When Mg$_3$MnTe$_4$ (#115) is calculated with r²SCAN with spin–orbit coupling, the magnetocrystalline anisotropy K is -0.0094 MJ/m³ and the anisotropy energy E$_{ani}$ is -0.015 meV per magnetic atom. We ran r2SCAN on AuBa (#62) and found that its incompressibility is 34 GPa. We ran r2SCAN on Mo$_2$PdRh (#123) and found that its bare plasma frequency ω$_{pl}$ is 6.20 eV, its v$_F$,rms is 5.46 ×10⁵ m/s, its resistivity–mean free path product (ρλ) is 7.96 ×10⁻¹⁶ Ω m², its minimum plasma frequency is 4.95 eV, its maximum plasma frequency is 6.73 eV and its best-axis ρλ is 6.73 ×10⁻¹⁶ Ω m². When La3LuCu2O8 (P4mm) is calculated with r²SCAN+U, the number of electrons in occupied 4f states per Lu atom is 14, the occupied Lu 4f band centre relative to the VBM is -2.23 eV, the number of electrons in occupied 3d states per Cu atom is 9.2, the occupied Cu 3d band centre relative to the VBM is -3.92 eV, the number of electrons in occupied 2p states per O atom is 4.9 and the occupied O 2p band centre relative to the VBM is -1.88 eV.